First-principles data

We ran r²SCAN+rVV10 on a top Al atom (originally bonded to 3 O) carrying 3 Cl and 2 CH3CN (the surface has 3 H on its O atoms) on adsorbate-free α-Al$_2$O$_3$(0001) (1.37 nm² slab cell) (remark: a state may be metastable; crowded by its periodic images) and found that its Bader charge of the Al atom is 2.54 e, its combined Bader charge of the ligands is -2.53 e, its outward movement of the Al atom is 3.13 Å and its number of unbroken bonds between the Al atom and the surface is 0.